Calculated properties

Si (silicon), vacancy-lithium pair (V_Si–Li_i), charge +1, spin 1, about C3v symmetry, nucleus: Si with 3 Si at 2.35 to 2.36 Å, 3.93 Å from the atom with the most spin / hybrid DFT (HSE06) (remark: rough, as it's sensitive to the k-mesh; the isotropic part lacks core polarization) / ²⁹Si principal hyperfine coupling constant (smallest in magnitude) 9.63 MHz / median-magnitude eigenvalue of A(²⁹Si) 9.63 MHz / ²⁹Si A-tensor eigenvalue of greatest magnitude 40.3 MHz
substitutional Ga on the Si site near the interface of SiO2 on the polar faces of GaN, a-SiO2/GaN(000-1) N-face, interface 2, 2.0 Å into the a-SiO2, site bonded to 1 N and 3 O / HISS (remark: one site in one model; shallow levels aren't counted) / energetically favoured charge state with E_F at the top of the GaN valence band 1 e / stable charge state at the CBM of GaN -1 e
amorphous oxide of In and Zn in the atomic ratio 5:1, O atom (bonded to 3 In and 1 Zn; 3.66 Å from the defect) at an O vacancy (charge +2; the missing O was bonded to 2 In and 2 Zn; nearest metals Zn at 2.3 Å, In at 2.4 Å, In at 2.4 Å, Zn at 2.7 Å and In at 3.8 Å) / DFT (r2SCAN) (remark: such values missed their lab check; a learned potential made the glass) / ¹⁷O quadrupole coupling C_Q (eQV_zz/h) 1.38 MHz / electric-field-gradient (EFG) asymmetry η 0.88
CuBr surface with (110) orientation, reaction Cu* + Br* + TMEDA(g) → Cu vacancy + CuBr(TMEDA)(g) (TMEDA = tetramethylethylenediamine) at a top Cu atom (originally bonded to 3 Br), A = 1.78 nm² per surface cell / ωB97M-V//r2SCAN+rVV10 (remark: not checked against measurements; the whole slab distorted, so it may not be the real surface) / overall ΔE per removed atom 0.80 eV
Co(0001) clean surface, reaction Si2H6 → SiH3* + SiH3* (dissociative adsorption), lateral cell area of 0.84 nm² / r2SCAN+rVV10 (remark: not checked against measurements) / adsorption energy before reaction (negative if bound) -3.61 eV / reaction energy relative to the separated reactants -3.43 eV
initially bare Si0.5Ge0.5(100), with buckled dimers (p(2×2)), after adsorbing 13.1 O per nm², 1.23 nm² cell / rev-vdW-DF2//r2SCAN+rVV10 (remark: a rebuilt layer, which a real surface needn't reach; one random arrangement of the alloy; r2SCAN+rVV10 missed its lab check on level shifts) / vacuum level shift relative to the unmodified surface, referenced to the electrostatic potential deep in the slab -0.46 eV
C7H5O2⁻ binding to [Fe(H2O)6]³⁺ in water (giving [Fe(C7H5O2)(H2O)5]²⁺ + H2O), ligand, in any protonation state: benzoate / PBE0-D3(BJ)/SMD//B3LYP-D4 with 12 explicit outer waters (remark: the same calculation in ωB97M-V/SMD missed its lab check; the method's mean absolute error on like measurements is 3.3 log units) / log10 of the stability constant at 25 °C 7.3
Al(C2H5)2F adsorbed on Al-terminated Ni2Al3(10-11) / optB88-vdW//rev-vdW-DF2 (remark: the same calculation in rev-vdW-DF2 missed its lab check on binding energies) / adsorption Gibbs free energy ΔG_ads(T, p) at T = 200 °C and p = 10 Pa, harmonic approximation -0.66 eV / adsorption Gibbs free energy ΔG_ads(T, p) at T = 300 °C and p = 10 Pa, harmonic approximation -0.38 eV / adsorption Gibbs free energy ΔG_ads(T, p) at T = 400 °C and p = 10 Pa, harmonic approximation -0.11 eV
Pca2₁ HfO2 with Sc on 6.25% and P on 6.25% of the cation sites, stress-free, one Hf28Sc2P2O64 SQS, monodomain, 1 = long axis, 3 = polarization direction with fluorite as the nonpolar reference / DFT (LDA) (remark: not checked against measurements; uncertain, as one strain is very soft) / piezoelectric strain constant d33 -2.6 pm/V / piezoelectric strain constant d31 -1.2 pm/V / piezoelectric strain constant d32 -4.2 pm/V / piezoelectric strain constant d15 -2.6 pm/V / piezoelectric strain constant d24 19.3 pm/V
(110) surface of tungsten with a 2×1 superstructure of oxygen in threefold hollows at half-monolayer coverage, surface O atom (bonded to 3 W, and to Hf of the adsorbate; 0.1 Å above the adsorbate-free surface's top heavy atom; one of 2 alike) beside reacted HfCl4 (split into Cl3Hf (on O and W) and Cl (on W)), 0.88 nm⁻² coverage / PBEsol ΔSCF on r2SCAN+rVV10 geometries (remark: its lab check passed, but had no case like this; other products may be lower) / O 1s binding energy (referenced to the Fermi level, calibrated to one measured line) 531.39 eV
WSe2 (tungsten diselenide), W primary knock-on atom (PKA), 2H polytype, 6-fold Se-coordinated, 150-atom supercell at 0 K, r2SCAN+rVV10 lattice constants, recoil ~3° off a bond axis, pointing towards that neighbour, 3° from the nearest bond direction, 131° from the c axis, impact parameter 0.1 Å to the Se atom 2.5 Å ahead, single trajectory at a 17.2 eV recoil / PBEsol on r2SCAN geometries (remark: not checked against measurements) / excess energy of the relaxed damaged cell over the undamaged cell 6.16 eV
a-SiO2 (1 OH per 6 Si, Si36O75H6 supercell), reaction Si-OH + H2S → Si-SH + H2O of one molecule with one Si-OH bond, lowest value found among bonds of this type / rev-vdW-DF2 on r2SCAN+rVV10 geometries (remark: the same calculation in r2SCAN+rVV10 missed its lab check on reaction energies; the glass is a bond-switching model) / overall reaction energy from the separated molecule and glass to the reacted glass and gaseous by-product (negative if exothermic) 0.45 eV
Ru (ruthenium) (space group P63/mmc), tantalum atoms randomly occupying ruthenium lattice sites, defect-to-lattice-site ratio 12.0:100, frozen ions, orientationally averaged / r2SCAN + Kubo-Greenwood on PBEsol geometries / residual resistivity ρ_0 36.3 μΩ-cm / specific residual resistivity of the defects ρ_0/c 3.0 μΩ cm per % of sites
CuI···CH3CH2I precursor complex on the gas-phase oxidative-addition pathway to Cu(C2H5)I2, 2S+1 = 1 / PBE0-D3(BJ)//ωB97X-D3(BJ) (remark: not checked against measurements) / relative enthalpy at 298 K (vs. separated reactants) -112.6 kJ/mol
glassy Ga2O3, Ga atom (bonded to 4 O; 2.91 Å from the defect) at interstitial H (charge -1; as a hydroxyl; nearest metals Ga at 2.5 Å, Ga at 2.5 Å, Ga at 2.8 Å, Ga at 2.9 Å and Ga at 3.1 Å) / DFT (r2SCAN) (remark: such values missed their lab check; a learned potential made the glass; metals trap two of the electrons) / gallium-71 quadrupolar coupling C_Q -16.6 MHz / electric-field-gradient (EFG) asymmetry η 0.89
GaN (gallium nitride), iron-nitrogen pair (Fe_Ga–N_i), charge +1, spin 5/2, about C1 symmetry, nucleus: Ga with 4 N at 1.94 to 1.95 Å, 3.16 Å from the atom with the most spin / r2SCAN on HSE06 geometries (remark: a state with opposed spins is lower; not HSE06's ground state; the isotropic part lacks core polarization; in a test radical the isotropic part was over 25% off the all-electron value) / ⁶⁹Ga isotropic hyperfine coupling 6.99 MHz / axial hyperfine coupling constant b of ⁶⁹Ga (with A∥ = a + 2b) 0.95 MHz